First-principles data

r²SCAN + SOC run on Rh2MoO6 [No. 136] (remark: The undoped crystal's own electrons and holes change the coefficient by 10 μV/K or more up to 10²¹ per cm³ at 300 K, up to 10²¹ at 600 K and up to 10²¹ at 900 K, and the second set's often at heavier doping and lower temperature too. Those values, of which some even have their sign reversed, hang on the overlap, and on giving electrons and holes the same relaxation time. r2SCAN can close a real gap. HSE06 gives these bands a gap of 0.63 eV) finished: σ/τ at zero doping and T = 300 K = 27 ×10¹⁸ per Ω m s, σ/τ at zero doping and T = 600 K = 34 ×10¹⁸ per Ω m s, σ/τ at zero doping and T = 900 K = 43 ×10¹⁸ per Ω m s